Tl2Ba3SrCu2HgO10 in I4mm by r2SCAN → net magnetization 0.00 μB per atom
La5Ge2As in I4/mcm by r2SCAN → net magnetization 0.00 μB per atom
VRuRh6 in P4/mmm by r2SCAN → net magnetization 0.28 μB per atom
HgFeBrF4 in C2/m by r2SCAN+U+rVV10 → net magnetization 0.00 μB per atom
RbNi3(CO3)4 in R32 by r2SCAN+U → net magnetization 0.25 μB per atom
Ca3LaMn4O12 in Pm by r2SCAN+U → net magnetization 0.65 μB per atom
TlGd(CO3)2 in C2/c by r2SCAN → net magnetization 0.00 μB per atom
ZrTi2 in Cmcm by r2SCAN → net magnetization 0.00 μB per atom